Simulation summary

compound & method & result \\
\hline
CHCHCCHCH(ads) on Ni(111) & rev-vdW-DF2 & minimum adsorbate–surface C–Ni distance 1.89 Å; max. C-H bond length (adsorbate) 1.11 Å; longest intra-adsorbate C-C bond length 1.44 Å \\
CH$_{2}$C(CH$_{2}$)NH on Ni-terminated δ-Ni$_{2}$Si(100), indexed with b < a < c & rev-vdW-DF2 & minimum adsorbate–surface C–Ni distance 2.03 Å; minimum adsorbate–surface N–Ni distance 1.90 Å; max. C-H bond length (adsorbate) 1.10 Å; longest intra-adsorbate C-C bond length 1.47 Å; intramolecular C–N bond length of the adsorbed species 1.38 Å; intramolecular N–H bond length of the adsorbed species 1.03 Å \\